{"compound": "4H-carborundum", "space_group": "P6₃mc", "system": "Feᵢ, polytype 4H, defect charge +1, total spin 3/2, point group close to C3v", "method": "PBEsol on HSE06 geometries", "total carbon spin population [electrons]": 0.48, "total iron spin population [electrons]": 2.26, "total silicon spin population [electrons]": 0.26}